IrCo5 (Amm2), +2% biaxial strain in the (100) plane; DFT (PBE); longest Co bond length in the first coordination shell 2.704 angstrom; relative change in the (100) interplanar spacing -1.345 %
TiTa2Nb3N6 (P3m1); r2SCAN meta-GGA; length of lattice vector a 2.941 angstrom; unit-cell parameter c 17.09 angstrom; ρ 10.02 g/cm3; average nearest-neighbor distance ⟨dNN⟩ 2.210 angstrom; shortest Ta–X distance (X in the first shell) 2.199 angstrom; longest Ta bond length in the first coordination shell 2.230 angstrom
YSc4InN6 (Cm); DFT (PBEsol); heat of formation -1.64 eV/atom
Al5InN6 (P-3m1, no. 164), +3.6% [1-100]/[0001] shear strain; r2SCANh; computed VBM–CBM gap 4.37 eV